Crystal; Space group; Method; Result; experiment
NaCl-type SrO; -; r2SCAN+rVV10; "crystallographic density Dx 5.07 g/cm^3; energy relative to competing phases -847 meV atom⁻¹; energy of cohesion 5.44 eV per atom"; density = 5.1 g/cm³ (rock-salt), cohesive energy = 239.8 kcal/mol (rock salt)
NdFeAl4; Pmma; DFT-r2SCAN; "crystallographic density Dx 4.76 g/cm^3; energy relative to competing phases 38 meV atom⁻¹; DOS at the Fermi level 0.36 per eV per atom"; -
thallium barium telluride (Tl₂BaTe₂); No. 166; r2SCAN+rVV10; "shear modulus μ 14 GPa; Young modulus 35 GPa"; -
strontium gallium telluride (SrGa₂Te₄); No. 66; the RPA on a reaction (on r2SCAN's orbitals); RPA reaction energy for release of solid tellurium 0.45 eV per Te atom; -